Relaxed structures from a DFT study of Se on P's site at the P core of the 30° Shockley partial in InP (F-43m)

They can include metastable forms and reference structures, such as a clean host or a free molecule. Learned potentials proposed many of the starting structures, and made any amorphous part.

The defect in the dipole's cell (In288P287Se, charge -1), relaxed in r2SCAN:
576
Lattice="22.3452 -20.4671 0.9988 21.172 20.4671 -0.9253 0 0 16.707" pbc="T T T"
P 13.011 9.794 -0.401
In 27.556 7.232 -0.254
P 27.524 9.788 -0.255
In 15.44 10.634 -0.271
In 29.918 10.675 -0.344
P 17.898 6.385 -0.225
P 25.15 6.379 -0.193
In 20.316 7.226 -0.189
P 20.29 9.783 -0.204
In 22.705 10.633 -0.2
P 15.466 13.195 -0.244
P 22.708 13.189 -0.16
In 17.892 14.042 -0.166
In 25.119 14.045 -0.2
In 25.222 3.823 -0.134
P 17.959 16.599 -0.07
P 25.149 16.598 -0.114
In 22.94 0.415 0.024
In 20.384 17.465 -0.046
P 13.345 -0.43 0.077
In 13.474 -2.98 0.248
In 27.995 -2.98 0.236
P 30.529 -7.234 0.396
In 11.146 -6.408 0.436
P 11.108 -3.876 0.408
P 32.973 -3.743 0.371
In 32.948 -6.323 0.487
P 8.742 -7.252 0.619
In 6.381 -2.998 0.733
In 35.413 -2.928 0.854
P 6.49 -0.44 0.901
In 4.132 0.419 0.964
P 42.935 -0.444 1.126
In 40.549 0.424 1.183
In 6.795 3.827 1.204
P 35.613 -0.396 1.286
P 4.383 2.976 1.256
P 6.931 6.369 1.446
In 35.924 3.887 1.522
P 35.971 6.438 1.558
In 9.373 7.198 1.61
P 9.811 -0.558 1.749
P 11.892 2.912 1.74
P 33.52 3.129 1.691
In 31.149 7.303 1.702
P 31.131 9.848 1.728
In 11.798 10.672 1.667
In 14.303 3.816 1.848
P 14.248 6.381 1.77
P 28.767 6.393 1.828
P 16.658 9.787 1.827
In 26.317 10.635 1.84
In 28.828 3.833 1.889
P 21.528 6.375 1.905
In 16.674 7.227 1.853
In 23.939 7.225 1.895
P 23.908 9.781 1.886
In 19.08 10.634 1.883
P 19.097 13.193 1.924
P 26.309 13.188 1.879
In 21.515 14.047 1.938
P 31.261 -0.455 1.978
P 19.183 2.974 1.953
P 26.431 2.971 1.958
In 21.595 3.819 1.969
P 21.573 16.606 2.035
In 23.991 17.469 2
P 16.898 -0.422 2.135
P 24.178 -0.444 2.106
In 19.306 0.42 2.11
In 26.576 0.417 2.07
In 12.082 0.361 2.172
P 19.524 -17.483 2.305
In 21.931 -16.62 2.262
P 22.004 -14.061 2.343
In 24.417 -13.208 2.349
P 19.584 -7.237 2.348
In 21.994 -6.393 2.337
P 21.929 -3.838 2.256
In 17.065 -2.975 2.274
In 24.341 -2.995 2.268
In 33.503 0.663 2.334
In 17.2 -13.189 2.398
P 24.446 -10.651 2.377
P 17.203 -10.636 2.419
In 19.609 -9.791 2.374
In 26.868 -9.813 2.425
P 26.859 -7.254 2.387
In 14.733 -6.375 2.422
P 14.665 -3.821 2.359
P 29.232 -3.842 2.357
In 31.65 -2.952 2.395
In 12.362 -9.767 2.54
In 29.279 -6.399 2.463
In 9.925 -2.955 2.508
P 31.729 -10.692 2.57
P 12.327 -7.211 2.55
P 34.162 -7.219 2.604
In 7.538 -6.417 2.722
In 36.598 -6.398 2.832
P 7.553 -3.876 2.8
P 36.655 -3.84 2.925
In 39.103 -3.01 3.025
In 7.841 0.226 3.02
P 3 -0.433 3.091
In 0.604 0.428 3.162
P 39.36 -0.462 3.252
In 36.971 0.372 3.358
Se 8.126 2.96 3.465
P 37.097 2.955 3.572
P 10.59 6.346 3.75
In 34.77 7.287 3.652
In 10.764 3.792 3.809
In 32.38 3.993 3.805
P 32.345 6.522 3.793
In 13.024 7.229 3.841
P 13.011 9.798 3.779
In 29.927 10.668 3.832
In 27.559 7.242 3.918
P 27.526 9.796 3.92
In 15.44 10.642 3.906
P 15.459 13.205 3.933
P 15.533 2.969 3.974
P 30.037 2.97 3.963
In 17.956 3.817 4.028
In 25.219 3.823 4.037
P 17.893 6.376 3.954
P 25.154 6.38 3.98
In 20.312 7.223 3.989
P 20.29 9.781 3.973
In 22.705 10.634 3.978
P 22.715 13.193 4.019
In 17.887 14.045 4.014
In 25.127 14.05 3.983
In 30.122 0.39 4.105
P 22.817 2.969 4.062
P 17.948 16.602 4.119
P 25.174 16.611 4.076
In 20.372 17.467 4.133
P 27.734 -0.453 4.194
P 20.567 -0.437 4.182
In 15.658 0.416 4.219
In 22.964 0.416 4.177
P 23.132 -17.477 4.347
P 18.305 -3.836 4.35
In 20.707 -2.988 4.331
P 13.236 -0.432 4.349
In 18.315 -16.629 4.402
In 25.548 -16.607 4.353
P 25.625 -14.053 4.445
In 20.797 -13.209 4.436
P 23.211 -7.246 4.432
In 18.368 -6.389 4.432
P 25.567 -3.851 4.375
In 27.984 -2.995 4.419
P 18.39 -14.067 4.472
In 28.047 -13.215 4.514
P 20.815 -10.65 4.46
P 28.094 -10.653 4.527
In 15.995 -9.789 4.511
In 23.228 -9.802 4.461
P 15.966 -7.238 4.488
In 25.629 -6.407 4.464
P 32.985 -3.731 4.545
In 13.459 -2.983 4.457
P 13.592 -10.635 4.592
In 30.521 -9.799 4.637
P 30.533 -7.226 4.572
In 11.115 -6.348 4.651
In 32.952 -6.314 4.662
P 11.047 -3.774 4.67
P 8.733 -7.252 4.801
In 6.42 -3.019 4.931
In 35.451 -2.97 5.024
In 33.585 0.657 5.131
P 6.647 -0.442 5.154
In 4.235 0.423 5.18
P 42.895 -0.439 5.299
In 40.501 0.426 5.376
P 4.423 2.987 5.438
P 35.827 -0.472 5.487
P 6.932 6.424 5.622
In 6.812 3.888 5.657
In 35.949 3.897 5.673
P 35.977 6.444 5.724
In 9.379 7.219 5.824
In 11.8 10.679 5.849
P 33.562 3.106 5.863
In 31.141 7.302 5.902
P 31.129 9.843 5.912
P 11.868 2.88 5.981
In 14.304 3.793 6.049
In 28.816 3.833 6.03
P 14.238 6.361 5.954
P 28.759 6.392 6
In 16.666 7.218 6.031
P 16.653 9.779 6.002
In 26.316 10.627 6.019
P 19.198 2.975 6.127
P 26.421 2.969 6.129
In 21.608 3.822 6.144
P 21.533 6.377 6.08
In 23.944 7.224 6.068
P 23.907 9.779 6.063
In 19.076 10.628 6.059
P 19.096 13.186 6.097
P 26.302 13.179 6.065
In 21.512 14.045 6.114
P 31.465 -0.382 6.182
P 21.569 16.603 6.206
In 23.983 17.475 6.18
P 16.983 -0.439 6.258
P 24.151 -0.449 6.287
In 19.371 0.423 6.257
In 26.539 0.415 6.266
In 21.923 -16.618 6.441
P 21.926 -3.84 6.431
In 17.101 -2.992 6.435
In 24.337 -2.998 6.445
P 19.512 -17.481 6.481
P 22.001 -14.059 6.52
In 24.415 -13.202 6.538
In 19.61 -9.791 6.55
P 19.582 -7.237 6.523
In 21.992 -6.394 6.513
P 14.714 -3.863 6.505
P 29.257 -3.818 6.531
In 12.107 0.359 6.541
In 17.206 -13.187 6.569
P 17.203 -10.635 6.593
P 24.447 -10.644 6.555
In 26.87 -9.805 6.61
P 26.867 -7.243 6.566
In 14.758 -6.414 6.585
In 29.289 -6.38 6.64
In 31.678 -2.906 6.571
P 31.731 -10.677 6.749
In 12.378 -9.826 6.688
P 12.363 -7.284 6.671
P 34.161 -7.215 6.781
In 7.534 -6.443 6.914
In 9.935 -3.108 6.902
In 36.596 -6.4 7.021
P 7.528 -3.899 7.022
P 36.642 -3.844 7.13
In 39.081 -2.993 7.209
P 2.989 -0.428 7.242
In 0.598 0.432 7.308
In 7.673 0.419 7.358
P 39.297 -0.44 7.457
In 36.909 0.457 7.604
P 8.105 2.949 7.649
P 9.945 -0.641 7.767
P 37.093 3.012 7.761
In 34.766 7.265 7.83
P 10.584 6.323 7.931
In 10.581 3.743 7.994
In 32.362 3.902 7.954
P 32.353 6.454 7.96
In 13.008 7.217 8.023
P 13.008 9.791 7.955
In 29.914 10.649 8.015
P 29.996 2.999 8.129
P 17.902 6.388 8.13
In 27.555 7.223 8.099
P 27.519 9.777 8.099
In 15.438 10.631 8.084
P 15.464 13.192 8.109
In 30.172 0.452 8.211
P 15.572 2.971 8.154
P 22.822 2.968 8.242
In 17.982 3.834 8.202
In 25.225 3.821 8.218
P 25.149 6.376 8.158
In 20.321 7.229 8.164
P 20.29 9.784 8.151
In 22.704 10.633 8.155
P 22.704 13.188 8.198
In 17.888 14.041 8.187
In 25.114 14.042 8.166
P 27.779 -0.437 8.342
P 17.951 16.598 8.281
P 25.139 16.595 8.257
In 20.373 17.466 8.306
P 20.564 -0.435 8.37
In 15.869 0.43 8.363
In 22.959 0.414 8.367
P 23.13 -17.475 8.52
In 25.551 -16.616 8.542
P 18.311 -3.84 8.532
P 25.574 -3.842 8.55
In 20.711 -2.987 8.51
P 13.537 -0.494 8.464
In 18.325 -16.615 8.585
P 25.632 -14.057 8.621
In 20.797 -13.203 8.615
P 20.816 -10.644 8.638
In 23.229 -9.796 8.641
P 23.213 -7.239 8.609
In 18.369 -6.394 8.612
In 25.632 -6.399 8.641
In 13.553 -3.051 8.621
In 27.993 -2.981 8.588
P 18.389 -14.055 8.652
In 28.057 -13.214 8.725
P 28.092 -10.652 8.713
In 15.99 -9.803 8.691
P 15.968 -7.251 8.671
P 32.972 -3.739 8.724
P 13.586 -10.654 8.773
In 30.519 -9.797 8.82
P 30.528 -7.225 8.751
In 11.185 -6.572 8.813
In 32.949 -6.318 8.842
P 11.231 -4.062 8.827
P 8.742 -7.279 8.982
In 6.363 -2.994 9.132
In 35.413 -2.925 9.206
P 6.436 -0.444 9.38
In 4.093 0.448 9.394
P 42.918 -0.442 9.459
In 40.536 0.429 9.523
P 35.613 -0.393 9.635
P 4.413 2.994 9.628
In 6.877 3.79 9.749
P 6.931 6.362 9.812
In 35.922 3.888 9.875
P 35.967 6.438 9.913
P 10.001 -0.66 10.02
P 33.518 3.128 10.045
In 9.362 7.203 9.996
In 11.796 10.674 10.025
P 11.905 2.905 10.102
P 14.252 6.379 10.125
In 31.146 7.284 10.056
P 31.134 9.825 10.083
In 14.312 3.817 10.21
In 28.826 3.825 10.243
P 28.763 6.383 10.182
In 16.675 7.227 10.209
In 23.946 7.229 10.248
P 16.656 9.786 10.181
P 23.912 9.783 10.239
In 19.077 10.632 10.238
In 26.321 10.634 10.195
P 26.318 13.187 10.236
P 31.258 -0.454 10.333
P 19.203 2.979 10.307
P 26.428 2.968 10.312
In 21.611 3.827 10.321
P 21.535 6.381 10.258
P 19.089 13.19 10.277
In 21.505 14.043 10.295
In 26.575 0.414 10.426
P 21.55 16.599 10.388
In 23.961 17.468 10.363
P 17.011 -0.435 10.484
P 24.176 -0.443 10.463
In 12.276 0.377 10.487
In 19.39 0.428 10.463
In 21.927 -16.615 10.619
P 21.929 -3.836 10.612
In 17.122 -2.989 10.625
In 24.341 -2.994 10.622
P 19.519 -17.479 10.658
P 22.001 -14.057 10.696
In 24.418 -13.207 10.713
P 24.443 -10.649 10.733
In 19.607 -9.791 10.729
P 26.855 -7.251 10.746
P 19.583 -7.236 10.705
In 21.993 -6.391 10.692
P 14.744 -3.871 10.715
P 29.229 -3.839 10.711
In 31.649 -2.95 10.749
In 33.502 0.662 10.688
In 17.197 -13.19 10.752
P 17.2 -10.637 10.777
In 26.865 -9.81 10.794
In 14.769 -6.421 10.773
In 29.276 -6.396 10.82
In 10 -3.125 10.847
P 31.728 -10.687 10.925
In 12.39 -9.859 10.893
P 12.39 -7.327 10.904
P 34.161 -7.218 10.957
In 7.549 -6.417 11.086
In 36.596 -6.398 11.185
P 7.574 -3.873 11.168
P 36.651 -3.839 11.277
In 39.097 -3.009 11.377
P 2.903 -0.439 11.45
In 7.899 0.317 11.421
In 0.537 0.439 11.513
P 39.355 -0.459 11.599
In 36.967 0.374 11.709
P 8.168 2.88 11.799
P 37.091 2.958 11.928
In 34.774 7.274 12.022
In 10.617 3.711 12.146
P 10.593 6.304 12.091
P 13.009 9.789 12.129
In 32.379 3.99 12.162
P 32.345 6.517 12.151
In 13.005 7.215 12.194
In 29.927 10.658 12.184
P 15.557 2.976 12.324
P 30.035 2.968 12.32
P 17.902 6.384 12.307
P 25.155 6.379 12.335
In 20.319 7.227 12.342
In 27.559 7.238 12.272
P 20.292 9.783 12.326
P 27.526 9.79 12.274
In 15.434 10.639 12.26
In 22.706 10.634 12.332
P 15.454 13.202 12.286
In 25.123 14.049 12.335
P 22.82 2.97 12.42
In 17.97 3.827 12.378
In 25.22 3.823 12.393
P 22.712 13.19 12.371
In 17.88 14.043 12.369
P 25.167 16.601 12.416
In 15.764 0.425 12.535
In 22.974 0.418 12.544
In 30.12 0.389 12.462
P 17.936 16.6 12.472
In 20.358 17.465 12.488
P 13.394 -0.452 12.618
P 27.731 -0.452 12.552
P 20.581 -0.433 12.565
P 23.122 -17.472 12.702
In 25.55 -16.615 12.719
P 18.319 -3.836 12.725
P 25.563 -3.848 12.733
In 20.718 -2.986 12.695
In 18.308 -16.626 12.755
P 18.385 -14.063 12.829
P 25.629 -14.056 12.801
In 20.793 -13.206 12.791
P 20.81 -10.647 12.817
In 23.224 -9.8 12.817
P 23.207 -7.243 12.789
In 18.374 -6.389 12.796
In 25.626 -6.403 12.822
In 13.507 -3.007 12.775
In 27.981 -2.994 12.775
In 28.065 -13.238 12.893
P 28.096 -10.668 12.888
In 15.997 -9.793 12.877
P 15.974 -7.244 12.865
P 30.531 -7.227 12.926
P 32.985 -3.731 12.899
P 13.599 -10.652 12.978
In 30.519 -9.801 12.994
In 11.164 -6.45 12.97
In 32.951 -6.314 13.017
P 11.147 -3.916 12.957
P 8.751 -7.266 13.151
In 6.397 -2.965 13.283
In 35.451 -2.97 13.378
P 6.539 -0.426 13.475
In 4.175 0.422 13.505
In 33.588 0.655 13.487
P 42.861 -0.442 13.659
In 40.477 0.427 13.734
P 35.831 -0.472 13.843
P 4.431 2.977 13.789
In 6.908 3.736 13.877
In 35.949 3.897 14.035
P 6.942 6.325 13.974
P 35.977 6.445 14.097
In 9.366 7.191 14.147
P 9.807 -0.587 14.163
P 33.562 3.105 14.219
In 11.795 10.67 14.197
P 11.892 2.904 14.286
P 14.249 6.376 14.298
In 31.142 7.306 14.257
P 31.131 9.847 14.268
In 14.293 3.81 14.384
In 28.816 3.835 14.386
P 21.534 6.378 14.435
P 28.76 6.394 14.356
In 16.671 7.226 14.382
In 23.945 7.226 14.423
P 16.656 9.786 14.354
P 23.911 9.781 14.416
In 19.078 10.63 14.412
In 26.32 10.635 14.371
P 19.095 13.187 14.45
P 26.315 13.186 14.41
P 31.466 -0.383 14.536
P 19.196 2.978 14.483
P 26.421 2.971 14.486
In 21.606 3.823 14.5
In 21.511 14.044 14.465
In 23.978 17.468 14.517
P 16.963 -0.427 14.645
In 19.355 0.426 14.632
In 26.538 0.417 14.626
P 21.564 16.6 14.555
P 24.15 -0.446 14.656
In 12.068 0.343 14.674
P 19.502 -17.481 14.834
In 21.912 -16.615 14.791
P 21.924 -3.838 14.799
In 17.091 -2.98 14.799
In 24.335 -2.996 14.806
P 21.998 -14.057 14.873
In 17.205 -13.185 14.931
In 24.415 -13.203 14.885
P 24.446 -10.645 14.908
In 19.608 -9.788 14.91
P 19.58 -7.234 14.891
P 26.867 -7.245 14.92
In 14.751 -6.389 14.948
In 21.99 -6.392 14.873
P 14.702 -3.838 14.88
P 29.257 -3.819 14.885
In 31.678 -2.907 14.925
P 17.202 -10.632 14.962
In 26.871 -9.807 14.96
In 29.29 -6.381 14.994
In 9.937 -2.953 15.034
P 31.729 -10.697 15.096
In 12.377 -9.809 15.067
P 12.361 -7.267 15.061
P 34.159 -7.221 15.133
In 7.546 -6.412 15.252
P 7.561 -3.877 15.335
In 36.593 -6.403 15.375
P 36.641 -3.846 15.485
In 39.08 -2.995 15.567
P 2.944 -0.437 15.575
In 7.971 0.299 15.642
In 0.571 0.433 15.662
P 39.299 -0.443 15.825
In 36.91 0.453 15.964
P 8.158 2.887 15.99
P 37.095 3.008 16.118
In 34.762 7.286 16.197
In 10.597 3.739 16.304
In 32.364 3.909 16.309
P 10.595 6.322 16.263
P 32.354 6.461 16.317
In 13.012 7.221 16.365
P 15.55 2.976 16.496
P 29.999 3.002 16.484
In 30.176 0.455 16.565
P 22.817 2.969 16.599
In 17.963 3.828 16.553
P 20.539 -0.432 16.746
P 27.784 -0.436 16.697
In 15.723 0.422 16.707
P 23.121 -17.476 16.866
In 18.325 -16.618 16.941
In 25.543 -16.619 16.857
P 18.29 -3.828 16.903
P 25.578 -3.842 16.905
In 20.695 -2.985 16.873
P 18.392 -14.058 17.008
P 25.631 -14.06 16.969
In 20.798 -13.204 16.969
In 28.066 -13.236 17.034
P 20.819 -10.646 16.993
In 23.231 -9.797 16.993
P 15.952 -7.229 17.041
P 23.216 -7.241 16.964
In 18.358 -6.383 16.974
In 25.634 -6.398 16.993
P 28.096 -10.669 17.056
In 15.984 -9.783 17.053
P 13.578 -10.627 17.154
In 30.521 -9.808 17.163
